Computed values

Within r²SCAN+rVV10, RbTlS2 (#119) is found to have a total magnetic moment per atom of 0.00 Bohr magnetons per atom.

Within DFT-HSE06, Ba2CuO2Br (#166) is found to have a computed minimum direct energy gap of 3.83 eV.

Zn2GaHf2N5 (R3m) was studied in r²SCAN+rVV10, where its volumetric mass density equals 8.80 g/cm3, its decomposition energy (negative if stable) equals 7 meV atom⁻¹ and its cohesion energy equals 5.49 eV/atom.

CuNi2S4 (#227) was studied in r²SCAN+rVV10, where its volumetric mass density equals 4.78 g/cm3, its decomposition energy (negative if stable) equals -17 meV atom⁻¹, its cohesion energy equals 4.20 eV/atom and its Fermi-level density of states equals 0.41 per eV per atom. As measured, it has a density of 4.76 g/cm³ (fletcherite).